First-principles data

formula  symmetry  system  method  minimum optical phonon frequency ω_min at the Γ point (imaginary modes negative) [cm-1]
Sc3TiRh2  P4mm  -  GGA-PBEsol  77.09
MgAuCu2  I4/mmm, tetragonal  -  MACE-MPA-0 (machine-learned potential)  109.9
MgCd3O4  P-43m, cubic  +1.5% uniaxial strain along [110]  HSE12  87.25
GeVAsO6  P312, trigonal  -  r²SCAN  -195.3